Calculated properties

Compound & Symmetry & Theory & Result \\
\hline
Tl3Ce3GeS8 & R-3m & r²SCAN+rVV10 & net magnetization 0.1 μB/atom \\
tetragonal intermetallic TiNiAl$_{2}$ & P4/mmm, tetragonal & r2SCAN & Drude plasma frequency 4.34 eV; Fermi-surface rms average of v$_{F}$ 4.77 ×10⁵ m/s; bulk resistivity × electron mean free path 13.2 ×10⁻¹⁶ Ω m²; lowest Drude plasma frequency 4.20 eV; maximum plasma frequency 4.61 eV; ρ$_{0λ}$ along the best axis 13.0 ×10⁻¹⁶ Ω m² \\
orthorhombic ordered Ga$_{0.75}$Al$_{0.25}$ & Imm2, orthorhombic & r2SCAN & mean Bader charge on gallium atoms -0.20 e; mean Bader charge on aluminum atoms 0.61 e \\
Y4PdGe8 & Pmm2 & r2SCAN & partial DOS of Y 4d states at E$_{F}$ per eV and Y atom 0.40; partial DOS of Pd 4d states at E$_{F}$ per eV and Pd atom 0.19; partial DOS of Ge 4s states at E$_{F}$ per eV and Ge atom 0.022; partial DOS of Ge 4p states at E$_{F}$ per eV and Ge atom 0.27 \\